Simulation summary

Crystal	Space group	System	Method	Remark	Density of states at the Fermi level [states/(eV atom)]
tungsten	Im-3m	randomly placed Al atoms on W sites, 3.0 for every 100 atomic sites of the perfect crystal	LDA on PBEsol geometries	-	0.43
ruthenium aluminide	Pm-3m	free-standing 0.96 nm diameter [111] nanowire, 28-atom Al14Ru14 repeat unit	r²SCAN	magnetic here, unlike the bulk, perhaps spuriously; functionals differ widely on its moments	0.712